Calculated properties

## AsC2SnTa4 (P-6m2), neutral native Ta interstitial (Ta_i), 32-site supercell
optB88-vdW results
density of electronic states g(E) within roughly 0.4 eV on either side of the Fermi level: 0.363 states/eV per atom

## Fe2GeLa2Si (P4mm), neutral native Fe interstitial (Fe_i), 24-site supercell
HSE results
density of electronic states g(E) within roughly 0.4 eV on either side of the Fermi level: 0.536 states/eV per atom

## CoHf2Ni3Si4 (P-4m2), neutral Hf vacancy (V_Hf), 40-site supercell
r2SCAN+rVV10 results
density of electronic states g(E) within roughly 0.4 eV on either side of the Fermi level: 0.506 states/eV per atom
spin polarisation near the Fermi level: 3.88 %
net μ_spin per cell: 4.424 Bohr magnetons
maximum spin magnetic moment on a single atom: 0.917 Bohr magnetons

## Au3Ca2SnZn4 (C222), In dopant on an Au site (In_Au) (8-fold site), 1-in-9 replacement
r²SCAN results
density of electronic states g(E) within roughly 0.4 eV on either side of the Fermi level: 0.386 states/eV per atom

## MgPd4Sb3Sr2 (P-4m2), neutral Pd vacancy (V_Pd) (site 1 of 3), 30-site supercell
r²SCAN results
density of electronic states g(E) within roughly 0.4 eV on either side of the Fermi level: 0.419 states/eV per atom

## Zr3Ge (I-4)
HSE results
density of electronic states g(E) within roughly 0.4 eV on either side of the Fermi level: 0.747 states/eV per atom

## ordered Sr0.25Ca0.75Zn2 (P3m1), neutral Zn vacancy (V_Zn) (site 2 of 4), 36-site supercell
r2SCAN+SOC results
density of electronic states g(E) within roughly 0.4 eV on either side of the Fermi level: 0.465 states/eV per atom

## Nb3B4 (C2/m), Zr substituting for Nb (7-fold site), 1 in 15
r²SCAN results
density of electronic states g(E) within roughly 0.4 eV on either side of the Fermi level: 0.276 states/eV per atom

## C3Ge2Si4Sn (P3m1), neutral Si antisite on the C site (Si_C) (next to 3 Si and 1 Sn), 30-site supercell
GGA-PBEsol results
density of electronic states g(E) within roughly 0.4 eV on either side of the Fermi level: 0.181 states/eV per atom

## CS5Y5 (P-1), neutral Y vacancy (V_Y) (site 2 of 3), 33-site supercell
r2SCAN+SOC results
density of electronic states g(E) within roughly 0.4 eV on either side of the Fermi level: 0.017 states/eV per atom

## TaNbPt3S2Se8 (Cm)
rev-vdW-DF2 results
density of electronic states g(E) within roughly 0.4 eV on either side of the Fermi level: 0.350 states/eV per atom
excess enthalpy over a mechanical mixture of C2/m Ta2Pt3S2Se8 and C2/m Nb2Pt3S2Se8: -0.201 meV atom⁻¹

## AgPd2Sn (P4/mmm), neutral Ag vacancy (V_Ag), 32-site supercell
r²SCAN results
remark: doubtful: it relaxed to a cell whose proportions differ from the given one's by over 8%
density of electronic states g(E) within roughly 0.4 eV on either side of the Fermi level: 0.420 states/eV per atom